Computed values

[r2SCAN] rhombohedral SrCo2Si (R-3m, rhombohedral): absorptive part of the interband relative permittivity at 3 eV = 9.2, absorptive part of the interband relative permittivity at 5 eV = 4.4